DFT results

| Formula | Symmetry | Case | Theory | Remark | Result |
|---|---|---|---|---|---|
| one Ta atom on suspended single-layer 1H-MoS2 with a pair of neighbouring V_S in the upper face | - | - | HSE06+rVV10 on r²SCAN+rVV10 geometries | not checked against measurements; from below, a trap on the path costs more to leave; leaving the opening costs more; this method shows no barrier at that structure | Ea for penetration of the sheet from below, from the landing site -0.12 eV |
| 4H-SiC | P63mc, hexagonal | Zn_Si center, 4H polytype, charge -2, on the Si site with 4 C at 1.89 to 1.90 Å | r2SCAN | such values missed their lab check | average change in carbon 1s binding energy from its perfect-crystal value for 4 atoms 2.0 Å from the defect center (initial-state approximation) -1.71 eV |
| (10-10) face of AlN whose topmost Al atoms each carry one NH2 and whose topmost N atoms each carry one H | - | band of the rock of CH2 bonded to C and N (mixed with the rock of CH3 bonded to C; the lower in wavenumber of 2 such; one mode per cell) at the reacting site after the step N-H* + Hf(NEtMe)4 → N-Hf(NEtMe)3* + HNEtMe, 0.9 nm² cell | r²SCAN+rVV10 | noisy force constants; the product may have lower forms | vibrational frequency in the harmonic approximation 809 cm^-1; ν̃_harm with H replaced by ²H 593 cm^-1 |
| InGaZnO4 in the amorphous phase | - | O atom (neighbours Ga at 1.83 Å (which has 4 O), Zn at 1.98 Å (5 O), In at 2.04 Å (5 O)), defect-free, quenched sample 3 | r2SCAN | not checked against measurements; a learned potential made the glass | O 1s XPS binding energy shift (initial-state approximation) referenced to the mean of all O sites in the defect-free film -0.04 eV |
| atomic F adsorbed on bare Cu2O(111) | - | coverage 0.81 per nm² | HSE06-D3//r²SCAN+rVV10 | not checked against measurements; the gap nearly closes, so it's sensitive to the cell and method; distant slab atoms move, so it may depend on the cell's size; the surface is metastable, as it has a lower form | adsorption energy (negative if bound) -3.51 eV; adsorption energy using one-half the total energy of free F2 as the zero -2.74 eV |
| bare Cu(111) | - | reaction BuPO3H2 → C4H10O3P* + H* (by C-H scission; BuPO3H2 = butylphosphonic acid), 1.48 nm² cell | RPBE//r²SCAN+rVV10 | r2SCAN+rVV10 missed its lab check on barriers | ΔE‡ (from the adsorbed state) 1.98 eV; ETS relative to the separated reactants 2.20 eV |
| zinc-blende AlP | F-43m, cubic | Cl_P center | r2SCAN | - | unpaired electron number in the q = +2 state 0.0; unpaired electron number in the q = +1 state 1; unpaired electron number in the q = 0 state 0.0; m_loc(Cl), q = +1, PAW-sphere projection 0.02 μ_B |
| Ti(CH2)(CH3)Cp2 adsorbed on N/Ti-terminated TiN(100) | - | - | rev-vdW-DF2 | - | q_Bader(ads) -0.58 e; Δφ on adsorption at 1.34 nm² per adsorbate 0.09 eV; highest harmonic vibrational frequency of the adsorbate 3168 cm^-1 |
| H-terminated Si(110) except at the reaction site | - | reaction C2H2(g) → C2H2* (addition to dangling bonds; one C atom bonds to each site) at two top atoms that surface each other across a trough (bare Si and bare Si), 1.25 nm² cell | rev-vdW-DF2//r²SCAN+rVV10 | r2SCAN+rVV10 missed its lab check on barriers | ETS relative to separated reactants -0.11 eV; reverse activation energy 2.86 eV |
| the reaction C2* → 2 C* on Ni/Si-terminated NiSi(010) (axes b < a < c) | - | - | rev-vdW-DF2 | this method missed its lab check; the surface itself rearranges | activation barrier relative to the adsorbed reactant 1.35 eV |
| amorphous InZnO_x (In/Zn = 1/1) | - | Zn atom (neighbours O at 1.87, 1.91 and 2.00 Å; H at 1.63 Å; nearest metal Zn at 2.85 Å; 1.63 Å from the defect) at interstitial H (charge 0; as H on metal; nearest metals Zn at 1.6 Å, Zn at 1.9 Å, In at 2.4 Å, Zn at 3.1 Å and Zn at 3.2 Å) | r2SCAN | a learned potential made the glass; the structure isn't a minimum in HSE06; the isotropic part lacks core polarization; this form is never the stable one in HSE06 | isotropic ⁶⁷Zn hyperfine coupling constant -33.8 MHz; ⁶⁷Zn hyperfine tensor eigenvalue closest to zero -14.2 MHz; intermediate-magnitude principal value of the ⁶⁷Zn hyperfine tensor -34.5 MHz; ⁶⁷Zn hyperfine coupling Azz (largest-magnitude principal value) -52.6 MHz |
| antipolar orthorhombic (Pbca) ZrO2 doped with 6.25 cat.% Sc, charge-compensated by oxygen vacancies on 1.56% of the O sites | - | stress-free, one quasi-random Zr30Sc2O63 cell | r²SCAN+rVV10 | - | average volume per cation 33.66 Å³ |
| the reactant complex of the gas-phase ligand exchange MoOCl4 + AlH(CH3)2 → MoH(O)Cl3 + Al(CH3)2Cl | - | singlet | ωB97X-D3(BJ) | - | relative entropy at 298 K and 1 bar (vs. separated reactants) -179.4 J/(mol K); molybdenum–carbon interatomic distance for the additional bond joining the reactants 2.62 angstrom; MBO(Mo–C) for the additional bond between reactants 1 and 2 0.40; Hirshfeld charge of the first reactant fragment 0.21 e |
| clean tungsten (110) surface | - | reaction Hf(OtBu)4 → C16H35HfO4* + H* (by C-H scission; Hf(OtBu)4 = tetrakis(tert-butoxo)hafnium) at a full inhibitor layer of trimethoxy(propyl)silane (bound by Si(nPr)(OMe)3 → SiC5H13O2* + CH2O* + ½ H2; 2.0 per nm²), 1.48 nm² cell, gas at 10 Pa | transition-state theory on rev-vdW-DF2//r²SCAN+rVV10 | not checked against measurements; an unconfirmed saddle; the inhibitors move aside, over an unknown barrier; with estimated vibrations | Arrhenius activation energy for reaction from the adsorbed state (250 °C) 1.82 eV; log k (base 10, k in s⁻¹) for the surface reaction from the adsorbed state at 250 °C -7.8; decadic logarithm of the reverse reaction rate constant, k in s⁻¹, at 250 °C 6.5; log10 of the reaction probability at 250 °C -21.1 |
| cubic RuAl | Pm-3m, cubic | off-center substitutional F at the Ru site | RPBE | not checked against measurements | ΔEf relative to the most stable F site (Ru-rich limit set by E_f = 0 for a native defect) 0.00 eV; ΔEf relative to the most stable F site (Al-rich limit set by E_f = 0 for a native defect) 0.00 eV; defect formation energy relative to the lowest-energy F site, with chemical potentials halfway between their extremes 0.00 eV |
| amorphous HfO2 with 6.7 F per nm² | - | reaction Hf* + 4 F* + SiCl4(g) → Hf vacancy + HfF3Cl(g) + SiFCl3(g) at a top Hf atom (originally bonded to 5 F and 1 O), 1.19 nm² cell | r²SCAN+rVV10 | this method missed its lab check on which materials etch; one patch of a glass that a learned potential made; the surface is metastable, as it has a lower form | overall reaction energy per removed atom 3.95 eV |